DFT results

chlorine-covered α-cristobalite SiO$_2$(101) at 4.9 Cl atoms/nm², etch step (*O)3SiCl + HF(g) + H2O(g) → (*O)2SiClF + *OH + H2O(g) (HF breaking the Si-O back bond, with H2O as the proton's relay), simulation cell of 1.63 nm²
functional: RPBE//r²SCAN+rVV10
remark: r2SCAN+rVV10 missed its lab check on barriers
activation energy E$_a$ with respect to the adsorbed reactant state: 1.30 eV
E$_{TS}$ (relative to separated reactants): 1.20 eV

α-AlF3(01-12) at its sixfold site, ligand transfer F* + Sn(acac)2 → acac* + SnF(acac), which hands acac to a top Al atom (originally bonded to 6 F), 1.92 nm² cell
functional: rev-vdW-DF2//r²SCAN+rVV10
remark: r2SCAN+rVV10 missed its lab check on barriers; a lower path may exist; the saddle may be that of another motion
barrier height above an intermediate: 1.11 eV
E$_{TS}$ relative to the separated reactants: -0.95 eV
barrier for the reverse step, starting from the adsorbed products: 2.35 eV